When a Cl atom (bonded to B, and to Co of the surface; one of 3 alike) of intact adsorbed BCl3 on pristine cobalt (0001) substrate (coverage = 1.19/nm2) is calculated with r2SCAN+rVV10 (remark: at best metastable, as a reacted form is lower), the bond distance R(Cl–B) is 1.90 Å, the d(Cl–Co_surf) is 2.39 Å and the height z (z = 0 at the top heavy atom of the adsorbate-free surface) is 2.5 Å.